Task: estimate the optB88-vdW//rev-vdW-DF2 result for the reaction NH3* + O* → NH2* + OH* on Mo(321) (remark: the same calculation in rev-vdW-DF2 missed its lab check; a lower minimum lies just before the saddle).
Answer: transition-state energy relative to the separately adsorbed reactants 0.67 eV